Calculated properties

Sc5Li3O8(101) slab (P-4m2) / r2SCAN / surface energy: 1.3 J/m2
ZnAlAsS (R3m), (11-20) surface / r2SCAN+rVV10 / surface energy: 0.8 J/m2
InNaTe2(310) slab (I4/mcm) / r2SCAN+rVV10 / surface energy: 0.4 J/m2
InZr3(100) slab (Pm-3m) / r2SCAN+rVV10 / surface energy: 1.9 J/m2
Os2NbGa (Fm-3m), (331) surface / r2SCAN / surface energy: 2.9 J/m2
In2BiS4(101) slab (Imma) / r2SCAN+rVV10 / surface energy: 0.3 J/m2
Sr2Pd3Bi5 (Cmc21), (041) surface / r2SCAN+rVV10 / surface energy: 0.7 J/m2
ordered Hf0.125Zr0.875(10-11) slab (P-6m2) / r2SCAN / surface energy: 1.9 J/m2
RuGe2(20-1) slab (C2/m) / r2SCAN / surface energy: 1.1 J/m2
ZnPdSc(001) slab (Cmcm) / r2SCAN / surface energy: 1.5 J/m2
ZnMg2Te3(33-1) slab (Cc) / r2SCAN / surface energy: 0.4 J/m2
Zn2Ge2AsP3(40-1) slab (C2) / r2SCAN / surface energy: 0.9 J/m2
TaIrO4(100) slab (I41md) / r2SCAN / surface energy: 1.3 J/m2
Ni2ScSi2(103) slab (I4/mmm), no spin / r2SCAN / surface energy: 1.6 J/m2
ZrCe3O8(102) slab (P4/mmm) / r2SCAN / surface energy: 0.8 J/m2
SnCdAg2Te4(001) slab (I-42m) / r2SCAN / surface energy: 0.2 J/m2